At the HSE12s level, Ti$_3$GaAl$_2$ (No. 65) shows an electronic DOS in a window of about ±0.2 eV centered on the Fermi energy of 0.521 states/eV per atom.